DFT results

Formula, Space group, Case, Method, Remark, "Eb to the dislocation (Eb > 0 attractive), EF − E_VBM = 0.51 eV [eV]", "Eb to the dislocation (Eb > 0 attractive), EF − E_VBM = 2.07 eV [eV]"
SiC, "P63mc, #186", "P_C at a 90° C-core Shockley partial on the (0001) basal plane, 4H polytype, Burgers vector 1/3⟨1-100⟩, line along ⟨11-20⟩, glide plane (0001), core structure: glide set, with the single-period reconstruction, one defect per 12.3 Å of line", DFT-r2SCAN, "this method missed its lab check in Si; the clean core has a lower form, which was corrected for; the core shifts or is rebuilt, so it depends on the defects' spacing", 1.76, 2.38